Calculated properties

dissociative ionization of gaseous GeCl2(C2H4) into GeCl(C2H4) + Cl⁺ + 2 e⁻ by electron impact was studied in ωB97M-V//ωB97X-D3(BJ) (remark: not checked against measurements), where its thermochemical onset at 0 K equals 16.67 eV.

The (1 1 0) surface plane of Pt2Si (diplatinum silicide) [I4/mmm] (outer planes as cut: Si/Pt2/Si/Pt2 at depths of 0.0/1.4/2.8/4.2 Å, axes: 4.0 × 4.0 × 6.0 Å) was studied in optB88-vdW//rev-vdW-DF2 (remark: not checked against measurements), where its specific surface energy (at mid-range chemical potentials) equals 1.77 J m⁻².

The nearest metal to an H on metal at an O vacancy holding two H (charge 0) in a-InGaZnO4 obtained at a quenching rate of 3 K ps⁻¹ was studied in HSE06 ΔSCF on r²SCAN geometries (remark: not checked against measurements; a learned potential made the glass; some sites include a lasting rearrangement of the glass), where its highest In 3d core-level shift among 5 In sites, relative to the mean In 3d binding energy of the defect-free film equals 0.51 eV and its 1σ spread of the In 3d core-level binding-energy shift over 5 sites where that atom is In equals 0.32 eV.

Within LAK on r²SCAN geometries, crystalline silicon (Fd-3m) doped to 1.5×10²¹ cm⁻³ with substitutional thallium (3.12 atomic percent) (neutral dopants in a periodic supercell, undoped r2SCAN lattice parameters, without SOC) (remark: the same calculation in HSE06 missed its lab check; the mass is rough, as the band is strongly mixed) is found to have a hole optical effective mass of 0.414 mₑ and an intraband plasma frequency of 2.27 eV.

Within r²SCAN+rVV10, a single Ir adatom on Ir(111) (unreacted with the surface) (remark: this method missed its lab check) is found to have an E_b = E_slab + E_atom − E_slab+atom of 5.42 eV.

A surface N atom (bonded to 5 Ti, and to Ru of the adsorbate; 0.2 Å below the adsorbate-free surface's top heavy atom) beside the adsorbed product of the step RuCp2 → Ru(C5H5)* + C5H5* on bare TiN(100) surface (0.86 nm⁻² coverage) was studied in PBEsol ΔSCF on r²SCAN+rVV10 geometries (remark: its lab check passed, but had no case like this; the product may have lower forms), where its Fermi-referenced N 1s XPS binding energy calibrated to a single measured peak equals 397.91 eV and its XPS chemical shift of N 1s from the substrate component equals 0.47 eV.

TiO2 in the rutile structure with Pb on 2 of the Ti sites and vacancies on 2 of the O sites in 8 formula units (Cm symmetry, lowest in energy of the configurations tested, zero-stress cell, axes as in ideal rutile (a ≤ b), single domain at constant strain and 0 K) was studied in r²SCAN+rVV10 with PBEsol's Born charges and ε∞ (remark: this method missed its lab check; the rutile cell is probably only metastable; the rutile cell is partly reconstructed; the cell is polar, so this may be a frozen ferroelectric's response; undoped rutile TiO2 comes out much too soft), where its ε_r along b between E = −1 and +1 MV/cm equals 60.8, its field-induced polarization at 1 MV/cm along the b axis, for the stiffer field polarity equals 5.22 μC/cm², its energy-storage density W at E = 1 MV/cm (E ∥ b, stiffer polarity) equals 2.58 J/cm³, its induced polarization ΔP at E = 1 MV/cm in the more polarizable sense of b equals 5.36 μC/cm² and its W_st (1 MV/cm, E ∥ b, softer sense) equals 2.70 J/cm³.

Within DD-r²SCAN, As incorporated on the O sublattice (AsO) in beta-gallium oxide [C2/m] (O site, CN = 4 (Ga), d_avg = 2.01 Å, M = 0 μB (q = +3), 1 μB (q = +2), metastable at q = +2) (remark: it has rearranged away from the named sites; one charge is never the lowest (negative U); the carrier changes its orbital on the way; the host also self-traps holes; such barriers missed their lab check, and real ones can be far lower) is found to have a classical hole capture barrier at charge +2 from the configuration coordinate diagram of 0.93 eV.

CH3N(CH)CH2CN(CH3)CH3(a) → CH3N(CH)CH2CN(CH2)CH3(a) + H(a) on the Co(0001) facet was studied in RPBE//rev-vdW-DF2 (remark: not checked against measurements), where its reaction energy relative to isolated adsorbed species, without coadsorbate interactions equals 0.20 eV.

Within CCSD(T)//ωB97X-D3(BJ), the gas-phase ion-pair formation e⁻ + InMe(PH3) → InMe⁻ + PH3⁺ + e⁻ (remark: not checked against measurements) is found to have a thermochemical onset at 0 K of 9.78 eV.

Within r²SCAN-D4//PBE0-D3(BJ), the gas-phase reaction ZrEt4 + HF → ZrEt3F + C2H6 (remark: not checked against measurements) is found to have a ΔrH(298 K) of -251.7 kJ/mol.

gaseous CF3CH=CHCF3 (name: (E)-1,1,1,4,4,4-hexafluoro-2-butene) was studied in r²SCAN-D4//ωB97X-D3(BJ) (remark: not checked against measurements), where its vertical photodetachment energy of the anion equals 1.34 eV.

Within optB88-vdW//r²SCAN+rVV10, the reaction O-[C4H12NSi]* + Hf(OtBu)4 → O-Hf(OtBu)3* + [C4H12NSi]OtBu (Hf(OtBu)4 = tetrakis(tert-butoxo)hafnium) at a full inhibitor layer of bis(dimethylamino)dimethylsilane (bound by SiMe2(NMe2)2 + H* → SiC4H12N* + C2H7N; 1.7 per nm²), less one molecule per cell, on amorphous HfO2 with 6.7 OH per nm² (1.19 nm² cell) (remark: not checked against measurements; crowded by its periodic images; from a constrained structure, not a true saddle; one patch of a glass that a learned potential made) is found to have an activation energy E_a referenced to the adsorbed state of 1.46 eV.

gaseous SiBr4 (name: silicon tetrabromide) was studied in CCSD(T)//ωB97X-D3(BJ), where its ionisation energy (vertical) equals 10.81 eV and its first adiabatic ionization energy equals 10.40 eV.

Within ωB97M-V//ωB97X-D3(BJ), the gas-phase dissociation TiCp(OMe)2 → TiCp(OMe) + OCH3 (remark: not checked against measurements) is found to have a bond dissociation energy D_0 of 4.33 eV.

Within HISS, Sn incorporated on the Si sublattice paired with a vacancy on the O sublattice (SnSi–VO) in quartz (silica) [P3_221] (spin magnetic moments of 1 and 0 μB in charge states +1 and 0, respectively) (remark: one charge is never the lowest (negative U); one vibration describes it poorly; such values missed their lab check) is found to have a S (q = +1, from the q = 0 geometry) of 39, an effective phonon energy ħΩ in charge state +1, along the +1/0 configuration coordinate of 55 meV, a S (q = 0, from the q = +1 geometry) of 60, an effective phonon energy ħΩ in charge state 0, along the +1/0 configuration coordinate of 40 meV and a PL FWHM (0 K, electron capture, initial charge +1) of 0.48 eV.